Calculated properties

| compound | system | method | remark | (+2/+1) charge transition level above the VBM of orthorhombic Hf0.5Zr0.5O2 [eV] | (+1/0) charge transition level above the VBM of orthorhombic Hf0.5Zr0.5O2 [eV] |
|---|---|---|---|---|---|
| O-vacancy defect near the Hf0.5Zr0.5O2(100) (orthorhombic)/SiO2 (amorphous) interface | 5.7 Å into the amorphous SiO2 from interface 1, at a site bonded to 2 Si | TASK | one site in one model; a metastable level in HSE06; includes a wider rearrangement of the stack; not converged with the cell's size; the same calculation in HSE06 missed its lab check | 2.92 | 3.31 |